DFT results

Within r2SCAN, crystalline InGaZnO₄ (R3m) at a substitutional Te doping level of 1.4×10²¹/cm³ (Ga-site fraction 11.1%) (host crystal with unmixed Ga and Zn layers at its undoped r2SCAN lattice constants, regularly spaced neutral dopants on sites with mirror symmetry only, without spin-orbit effects) (remark: not checked against measurements; another form is close in energy, and other methods may prefer it) is found to have a mean energy of the minority-spin Te p level in the conduction band (above the valence band edge) of 2.66 eV, a bottom of the minority-spin Te p level in the conduction band (above the valence band edge) of 2.56 eV, a top of the minority-spin Te p level in the conduction band (above the valence band edge) of 2.71 eV, a filling of the minority-spin Te p level in the conduction band of 0.0 % and a share on Te of the minority-spin Te p level in the conduction band of 49 %.